First-principles data

1. bare GaAs(110), surface As atom (bonded to 3 Ga, and to Al of the adsorbate; 0.1 Å below the adsorbate-free surface's top heavy atom; one of 2 alike) beside the adsorbed product of the step AlMe3 → AlMe2* + Me*, coverage 0.74 per nm²: r2SCAN ΔSCF on r2SCAN+rVV10 geometries (remark: its lab check passed, but had no case like this; its calibration, in a metal, may not carry over; the product may have lower forms) As 3d5/2 BE (vs. E$_{vac}$ of the adsorbate-free surface, one-point calibration to experiment) 45.61 eV